| Compound | Space group | Case | Functional | Remark | Result |
|---|---|---|---|---|---|
| gas-phase ion-pair formation e⁻ + Ru(CO)3(NMe3) → Ru(CO)2(NMe3)⁻ + CO⁺ + e⁻ | - | - | B2GP-PLYP-D3(BJ)//ωB97X-D3(BJ) | not checked against measurements | thermodynamic energy threshold E_thr at 0 K 15.02 eV |
| amorphous In-Ga-Zn oxide (In:Ga:Zn = 3:1:1) | - | O atom (bonded to 3 In and 1 Zn; 3.50 Å from the defect) at an O vacancy (charge 0; the missing O was bonded to 3 In; nearest metals In at 1.7 Å, In at 1.8 Å, In at 2.2 Å, In at 3.2 Å and Ga at 3.6 Å) | LAK on r2SCAN geometries | such values missed their lab check; a learned potential made the glass | ¹⁷O quadrupole coupling C_Q (eQV_zz/h) 3.08 MHz |
| ordered In0.25Al0.75P | P-43m | Ag substitutional on Al (AgAl), alloy with ordered site occupancies | DFT-r2SCAN | the spin is unsure | number of unpaired electrons in the +1 charge state 1; number of unpaired electrons in the -1 charge state 1; number of unpaired electrons in the -2 charge state 0.0; Ag local moment for q = +1 (PAW sphere) 0.10 μB |
| CH2CCCCH2(a) → CH2CCCCH(a) + H(a) on CoSi2(110)-Co/Si | - | - | r2SCAN+rVV10//rev-vdW-DF2 | the same calculation in rev-vdW-DF2 missed its lab check | transition-state energy relative to the adsorbed reactant 0.55 eV; apparent activation energy relative to the gas-phase reactant -3.17 eV |
| amorphous InGaZnO4 quenched at 270 K/ps | - | O atom (bonded to 1 In and 3 Zn; 3.99 Å from the defect) at interstitial H (charge -1; as a hydroxyl; nearest metals Zn at 2.4 Å, Ga at 2.4 Å, Ga at 2.8 Å, Ga at 3.4 Å and Ga at 3.6 Å) | HSE06 on r2SCAN geometries | such values missed their lab check; a learned potential made the glass; metals trap two of the electrons, and in HSE06 such forms are almost never as stable as charge +1; includes a lasting rearrangement of the glass | ¹⁷O quadrupole coupling C_Q (eQV_zz/h) -2.65 MHz |
| isolated neutral S–Pd diatomic system | - | zero of energy at infinitely separated atoms, lowest electronic state obtained | scalar-relativistic r2SCAN | not checked against measurements | potential energy of interaction with the atoms 0.6 Å apart 768.8 eV; potential energy of interaction with the atoms 0.7 Å apart 467.0 eV; potential energy of interaction with the atoms 0.8 Å apart 284.0 eV; potential energy of interaction with the atoms 0.9 Å apart 168.9 eV; potential energy of interaction with the atoms 1 Å apart 101.1 eV; potential energy of interaction with the atoms 1.1 Å apart 61.17 eV |
| β-Si3N4 | P63/m | Pb substitutional on Si (PbSi), charge 0, atom: N with 2 Si at 1.69 Å and 1 Pb at 2.04 Å, 2.0 Å from the defect | r2SCAN ΔSCF | such values missed their lab check | N 1s BE shift referenced to the same crystallographic site in the pristine host -0.47 eV; N 1s XPS chemical shift vs. the mean of all nitrogen sites in the defect-free crystal -0.37 eV; initial-state contribution to the N 1s core-level shift relative to the same site in the perfect crystal -0.03 eV; final-state relaxation contribution to the N 1s BE shift from the perfect-lattice value at the same site -0.44 eV |
| Ga2O3 with an amorphous structure | - | random atom, pristine | HSE06 ΔSCF on r2SCAN geometries | not checked against measurements; a learned potential made the glass | mean O 1s core-level binding-energy shift over 32 sites (relative to the O mean in the defect-free film) -0.02 eV; shift in O 1s core-electron binding energy (ΔCEBE) from the O average of the film without defects, minimum of 32 sites -1.11 eV; O 1s chemical shift with respect to the average O 1s binding energy in the defect-free film, highest of 32 sites 0.56 eV; O 1s ΔBE spread (1σ over 32 sites) 0.41 eV; mean O 1s core-level binding-energy shift over the 28 sites bonded to 3 Ga (relative to the O mean in the defect-free film) -0.02 eV; mean O 1s core-level binding-energy shift over the 4 sites bonded to 4 Ga (relative to the O mean in the defect-free film) -0.03 eV |
| the reaction CH3C(CH2)CH3* → CH3C(CH2)CH2* + H* on Mo(110) | - | - | optB88-vdW//rev-vdW-DF2 | the same calculation in rev-vdW-DF2 missed its lab check | transition-state energy relative to the adsorbed reactant 0.47 eV; apparent activation energy relative to the gas-phase reactant -1.04 eV |
| formation of MoI* and NH3* from Mo(NH3)I* on the Mo/N-terminated (001) facet of β-phase Mo2N | - | - | optB88-vdW//rev-vdW-DF2 | this method puts whole depositions too far uphill; the program warned about an electronic state | surface reaction energy ΔE, each adsorbate in its own cell 0.01 eV |
| adsorbed CO2 on Al-terminated RuAl(100) | - | - | rev-vdW-DF2 | - | ΔZPE_ads 0.01 eV; net atoms-in-molecules (AIM) charge of the adsorbate -1.68 e; adsorption-induced work function shift Δφ for a surface area of 1.07 nm² per adsorbate 0.60 eV; highest unscaled harmonic adsorbate frequency ω_max 1299 cm-1 |
| antipolar Pbca phase of ZrO2 with 6.25% Ti substitution on the cation sublattice | - | coherent with the (111) plane of the polar phase at 0% biaxial strain, in its own most stable orientation, one SQS supercell (Zr30Ti2O64) | DFT-PBEsol | not checked against measurements | film energy relative to the polar orthorhombic phase (Pca2_1) film -7.2 meV per formula unit |
| SrAg2Ge2 | I4/mmm | - | r2SCAN + Boltzmann transport | this method missed its lab check | electrical resistivity due to phonon scattering at 295 K, current along a 15.8 uOhm cm; c-axis phonon-limited resistivity at 295 K 9.15 uOhm cm; orientationally averaged phonon-limited resistivity at 295 K 12.7 uOhm cm |
| reaction Cu(dmap)* + O* → Cu(CH3N(CH3)CH2C(CH3)O)* + OH* on Cu(111) | - | dmap: 1-dimethylamino-2-propoxide | r2SCAN+rVV10//rev-vdW-DF2 | this method puts whole depositions too far uphill | surface reaction energy ΔE, each adsorbate in its own cell -0.04 eV |
| layered hexagonal (held flat) Al0.75Sc0.25N with B on 12.5% of the cation sites | - | stress-free, one quasi-random Al30Sc12B6N48 cell | DFT-PBEsol | not checked against measurements | a lattice parameter 3.307 Å; c 4.385 Å |
| splitting of surface-bound C2H2 into 2 surface-bound CH fragments on rhodium(111) with a pre-existing iodine coverage of 4.0 atoms per nm² | - | cell cross-section 1.01 nm^2 | RPBE//rev-vdW-DF2 | only an estimate, as no saddle converged; the clean surface's value is doubtful | ΔΔE_TS (covered − clean, each vs. gas phase) 0.56 eV |